Hf2AuC (R3m), cell parameters taken from Nb2AuC | r2SCAN | basal-plane ρλ: 7.358 10⁻¹⁶ Ω m² | ρλ figure of merit for c-axis transport: 20.12 10⁻¹⁶ Ω m²
Ga5N2As3 (Imm2) | PBEsol (remark: without LO-TO splitting) | top zone-centre optical mode: 606 cm^-1
Pb3Sn2S5 (R-3m) | PBEsol | calculated electronic band gap: 0.00 eV
beta-W, +1.2% biaxial strain parallel to (110) | GFN1-xTB (tight binding) | energy relative to the unstrained structure: 5.904 meV per atom | average of the two in-plane principal stresses (tension taken as positive): 4.084 GPa
TaPd2Ni (P4/mmm) | EAM (force field) (remark: doubtful: it relaxed to a cell whose proportions differ from the given one's by over 8%; without LO-TO splitting) | top zone-centre optical mode: 234 cm^-1
Ga3AlN2P2 (P3m1) | HSE06 (remark: doubtful: it includes the strain energy of another functional's geometry) | heat of formation: -0.33 eV per atom
τ-MnAl (P4/mmm), -0.5% uniaxial strain along [100] | PBEsol+DMFT | largest long-lived d-shell local moment in the paramagnetic state: 2.523 Bohr magnetons | largest instantaneous d-shell moment m_inst: 2.939 Bohr magnetons
HfNb2TaN4 (P3m1) | r2SCAN+SOC | heat of formation: -1.41 eV per atom